First-principles data

Calculations on Au(111) on YN(100) with r²SCAN+rVV10 (remark: this method failed a lab check: work of separation) yield a work of separation W_sep of 1.41 J/m2. With r²SCAN+rVV10, we obtain for La₂SiO₅(010) on SnO₂(100), fit 3 a work of separation W_sep of 1.42 J/m2, a shortest nearest-neighbour distance across the interface of 2.01 Å and an interface dipole potential step ΔV of -1.95 eV. Calculations on Fm-3m Cu(110) on Pmn21 Cu3AsS4(010) with r²SCAN+rVV10 (remark: this method failed a lab check: work of separation) yield a work of separation W_sep of 1.99 J/m2. Calculations on Fm-3m VN(100) on Fm-3m BaS(100) with r²SCAN+rVV10 (remark: this method failed a lab check: work of separation) yield a work of separation W_sep of 0.616 J/m2. With r²SCAN+rVV10, we obtain for Ta₂N(11-2-1) on GaSb(110) (remark: this method failed a lab check: work of separation) a work of separation W_sep of 2.12 J/m2. With r²SCAN+rVV10, we obtain for TiSi₂(001) [Cmcm] on Na₂Se(111) (remark: this method failed a lab check: work of separation) a work of separation W_sep of 0.379 J/m2. Calculations on I4/mmm Pt2Si(101) on Pnma Ca2GeO4(101) with r²SCAN+rVV10 (remark: this method failed a lab check: work of separation) yield a work of separation W_sep of 1.14 J/m2. Calculations on Pnma Nb2C(100) on P-3m1 MgAl2C2(10-11) with r²SCAN+rVV10 (remark: this method failed a lab check: work of separation) yield a work of separation W_sep of 2.95 J/m2.